DFT results

Pt₄AlTlP₃I₃ [P3m1] was studied in GGA-PBEsol, where its lattice constant a equals 7.338 Å, its lattice constant c equals 5.512 Å, its density equals 9.595 g/cm³, its mean distance to the nearest neighbour equals 2.514 Å, its shortest distance from Tl to its first shell of neighbours equals 2.895 Å and its longest distance from Tl to its first shell of neighbours equals 2.990 Å.
Within rev-vdW-DF2, WSnTe4 [P3m1] is found to have a lattice constant a of 3.753 Å, a lattice constant c of 14.02 Å, a density of 7.895 g/cm³ and a mean distance to the nearest neighbour of 2.884 Å.
Within PBE+U, LiCr₃Co₂O₈ [R3m] is found to have a lattice constant a of 5.921 Å and a lattice constant c of 14.21 Å.
VSe (vanadium monoselenide) [Cmcm] (4 GPa) was studied in GGA-PBEsol, where its lattice constant a equals 3.725 Å, its lattice constant b equals 5.792 Å, its lattice constant c equals 5.946 Å, its density equals 6.727 g/cm³, its mean distance to the nearest neighbour equals 2.520 Å and its shortest distance from V to its first shell of neighbours equals 2.520 Å.